First-principles data

According to RPBE on r2SCAN geometries, Ni-site Sn in amorphous Ni$_{55}$W$_{45}$ (mean over sites) (remark: not checked against measurements; a learned potential made the glass; only 1 site gave a value; sites were chosen for an easy hop of the host's atom) has an impurity–vacancy binding energy with a neighboring V_Ni (positive values mean attraction) of -0.28 eV.
According to PBEsol on r2SCAN geometries, borosilicate glass with 4 B per 15 Si and one extra Ag atom (charge 0, mean over cells' lowest sites) (remark: not checked against measurements; the glass is a bond-switching model) has a dissolution energy relative to bulk Ag of 2.94 eV and an E$_{sol}$ (ref. free Ag atom) of -0.15 eV.
According to HISS, Al on Si's site next to interstitial Fe in diamond cubic Si (Fd-3m) (net spin 4 μB at charge +1 and 3 μB at charge 0) (remark: from an extrapolated curve; such barriers missed their lab check, and real ones can be far lower) has a classical hole-capture energy barrier from the crossing of the configuration-coordinate curves, initial charge 0 of 0.11 eV.
At the ωB97M-V//r2SCAN+rVV10 level, SiH2I2 adsorbed on bare wurtzite ZnO(10-10) (coverage 0.75 per nm², intact) (remark: not checked against measurements; at best metastable, as a reacted form is lower in r2SCAN+rVV10) shows an adsorption energy, negative when adsorption is favourable of -1.07 eV.
At the DLPNO-CCSD(T)/CBS//B3LYP-D4 plus ωB97M-V/SMD solvation level, the aqueous cleavage of the Si-N bond of SiF3-NHSiH3 (a cluster model of silicon nitride) by HF (2 further explicit waters, etchant at 1 mol/L, associative path) (remark: this method missed its lab check; the change with temperature is unreliable; rough, as its top isn't a saddle; ωB97M-V's Si-N barriers are far below those from measured etch rates) shows a base-10 logarithm of the per-bond Eyring rate in s⁻¹ at 80 °C and an etchant concentration of 1 mol L⁻¹ of 5.4.
According to PBEsol on rescaled r2SCAN geometries, sulfur at an interstitial site in TaSi$_{2}$ (P6$_{2}$22) (another low site, S next to 4 Si and 3 Ta, host Si displaced off the lattice sites, 0.83 Å from the nearest ideal Si site) (remark: not checked against measurements) has an E − E$_{min}$, E$_{min}$ being r2SCAN's most stable S site (3 Si and 4 Ta neighbours, host Si off its ideal sites), without zero-point correction of 0.07 eV.
At the LAK on r2SCAN geometries level, a Ga atom (bonded to 4 O; 3.16 Å from the defect) at an O vacancy (charge 0; the missing O was bonded to 2 In and 2 Ga; nearest metals Ga at 1.0 Å, Ga at 2.2 Å, In at 2.2 Å, In at 2.8 Å and Ga at 3.2 Å) in non-crystalline In-Ga oxide of metal composition In:Ga = 1:5 (remark: such values missed their lab check; a learned potential made the glass) shows a ⁷¹Ga NMR quadrupolar coupling parameter C_Q of 26.5 MHz.
According to HSE06, a Si vacancy near the interface of pseudomorphic Si on Si0.75Ge0.25(001) (2.1 Å into the Si0.75Ge0.25 from interface 1, at a site bonded to 4 Si) (remark: one site in one model; a nearby site is lower; a lower state of another sort isn't counted; this method missed its lab check; includes rebonding) has a vertical CTL from q = -1 to q = -2 with respect to the Si$_{0.75}$Ge$_{0.25}$ VBM of 1.00 eV, an energy gained by relaxing the defect in charge state -2 from the geometry of charge state -1 of 0.39 eV, a vertical CTL from q = -2 to q = -1 with respect to the Si$_{0.75}$Ge$_{0.25}$ VBM of 0.49 eV, an energy gained by relaxing the defect in charge state -1 from the geometry of charge state -2 of 0.12 eV and a total mass-weighted displacement, -1/-2 of 7.3 amu^½ Å.
At the transition-state theory on r2SCAN+rVV10 with PBEsol's prefactor level, a Pd monomer on Rh(110) (remark: this method missed its lab check on barriers; the slab's magnetism may be an artefact; the prefactor is assumed, and may be tenfold off) shows an exchange rate per path with a surface atom at 25 °C of 1.1e-05 s⁻¹, an exchange rate per path with a surface atom at 100 °C of 0.033 s⁻¹, an exchange rate per path with a surface atom at 250 °C of 290 s⁻¹ and an exchange rate per path with a surface atom at 400 °C of 44000 s⁻¹.
According to HSE06, defect complex of an oxygen vacancy and an added sulfur atom near the a-HfO$_{2}$/a-SiO$_{2}$ heterointerface (1.2 Å into the amorphous HfO2 from interface 1) (remark: one site in one model; this method missed its lab check) has a Fermi contact coupling of 33S at the atom carrying the most spin, charge state +3 of 33.7 MHz.
At the PBEsol on HSE06 geometries level, aluminum-site gallium next to aluminum-site hafnium in θ-Al$_{2}$O$_{3}$ (C2/m) (charge 0, spin 1/2, on the Al site with 4 O at a mean 1.77 Å and the Al site with 6 O at a mean 1.93 Å, about C1 symmetry, nucleus: Al with 6 O at 1.80 to 2.01 Å, 4.42 Å from the atom with the most spin) (remark: this charge is never the stable one; the isotropic part lacks core polarization) shows a ²⁷Al isotropic hyperfine coupling constant of 43.8 MHz and a b(²⁷Al) = (A$_{∥}$ − A$_{iso}$)/2 of 1.79 MHz.
At the r2SCAN with a full core hole level, an O atom (neighbours Zn at 1.89 Å (which has 4 O), Zn at 1.95 Å (4 O), In at 2.09 Å (5 O), Zn at 2.10 Å (5 O)) in non-crystalline In-Zn oxide of metal composition In:Zn = 1:3 (defect-free, quenched sample 7, 1 eV broadening, energy scale calibrated to ZnO's measured peak) (remark: such values missed their lab check; a learned potential made the glass) shows an onset energy of the oxygen K-edge NEXAFS spectrum at the 0.25 Mb level of 531.57 eV, a centroid energy of the O K-edge absorption spectrum between 528 and 548 eV of 538.93 eV, an energy of the 1st of 3 peaks in the oxygen K-edge X-ray absorption spectrum of 537.3 eV, an O K-edge absorption peak energy (2nd of 3 peaks) of 541.7 eV and a hν at O K-edge XAS peak 3 of 3 of 546.8 eV.